PET-OMat-S (machine-learned potential) predicts that PbSn3Te4 (Cmmm) has a lowest ω_opt(Γ) (< 0 if imaginary) of -35.44 cm^-1.